Compound, Symmetry, Functional, Energy at which direct absorption first reaches 1 per micrometre [eV], Theoretical offset of the absorption onset above the band gap [eV], Energy at which direct absorption first reaches 10 per micrometre [eV], Direct absorption coefficient at 589 nm [per μm], Ideal solar cell efficiency for a 0.5 μm thick absorber with direct absorption only [%]
LiAl5Se8, P-42m, r2SCAN+rVV10 shifted to the HSE06 gap, 3.21, 0.49, 4.47, 0.00, 2.3
KBaScF6, P-31c, r2SCAN shifted to the HSE06 gap, 9.18, 0.37, 9.29, 0.00, 0.0